## SrBa₃Te₄ in Pm3̄m, #221
DFT-PBEsol results
total (electronic + ionic) dielectric constant: 13.3

## InSc₄N₅ in Immm, #71
DFT-PBE results
remark: doubtful
total (electronic + ionic) dielectric constant: 51.4

## GeSnSi2O8 in Immm
DFT-PBE results
total (electronic + ionic) dielectric constant: 16.4

## Sn3GeS8 in I-42m
r²SCAN+D3(BJ)-ATM results
total (electronic + ionic) dielectric constant: 9.6

## SnSiO4 in I41md
DFT-PBEsol results
total (electronic + ionic) dielectric constant: 46.9

## Zn₃SiGe₂N₆ in C2/m, #12
DFT-PBEsol results
remark: doubtful
total (electronic + ionic) dielectric constant: 54.4

## Ta₂ScYO₈ in P2, #3
DFT-PBEsol results
total (electronic + ionic) dielectric constant: 23.4

## NbTaNa₂O₆ in R3, #146
DFT-PBE results
total (electronic + ionic) dielectric constant: 62.9

## GeSiO4 in C2221
DFT-r2SCAN results
total (electronic + ionic) dielectric constant: 4.6

## ScInAl2N4 in Pm
DFT-PBE results
total (electronic + ionic) dielectric constant: 11.8

## Se₅S in C2, #5
PBE+D3(BJ) results
remark: doubtful
total (electronic + ionic) dielectric constant: 20.4

## KCl (potassium chloride) in Pm3̄m, #221
DFT (LDA) results
total (electronic + ionic) dielectric constant: 6.9
measured: KCl (NaCl type, Fm-3m): static permittivity = 4.84